formula  case  method  remark  isotropic hyperfine constant a(²⁹Si) [MHz]  anisotropic ²⁹Si hyperfine constant b (A∥ = a + 2b) [MHz]
c-silicon  Al_Si-Cr_i, charge 0, spin 5/2, about C3v symmetry, nucleus: Si with 4 Si at 2.35 to 2.36 Å, 4.5 Å from the atom with the most spin, mean of 6 alike  PBEsol on HSE06 geometries  the isotropic part lacks core polarization  -3.83  -0.17